α-HgS (space group P3121), temperature: 600, bands: hse06, carriers: electrons, doping: 19 by r2SCAN's bands fitted to HSE06's (with spin-orbit coupling) => band gap used in the calculation (HSE06 with spin-orbit coupling) 2.51 eV
AgAuSb2Te2 (space group Cc, #9), temperature: 600, bands: hse06, carriers: holes, doping: 19 by r2SCAN's bands fitted to HSE06's (with spin-orbit coupling) => band gap used in the calculation (HSE06 with spin-orbit coupling) 0.58 eV